Simulation summary

| Formula | Symmetry | Case | Method | Remark | Result |
|---|---|---|---|---|---|
| AsTaO4 | Cmmm | on the lattice of SbTaO4 | HSE06@PBE | - | calculated VBM–CBM gap 2.7 eV |
| Os6Al2C | P4/mmm | - | r2SCAN meta-GGA | doubtful: it includes the strain energy of another functional's geometry | ΔH_f 0.3 eV/atom |
| In2AlP3 | P-3m1 | - | DFT (PBEsol) | - | ΔH_f -0.1 eV/atom |
| HfZrVTe6 | P3m1 | +3% uniaxial strain along [1-100] | PBE+D3(BJ) | doubtful | strain energy 4.084 meV/atom |